[LDA] (111) superlattice composed of the perovskites SrTiO3 and SrSnO3, space group P21/c, 1 then 1 cation planes repeated, stress-free, pseudocubic axes c ≥ b ≥ a (remark: the same calculation in PBEsol on the r2SCAN+rVV10 structure missed its lab check): optical dielectric constant ε_opt (E ∥ a) = 4.96, ε∞ (E ∥ b) = 4.98, electronic (ion-clamped) permittivity along c = 4.98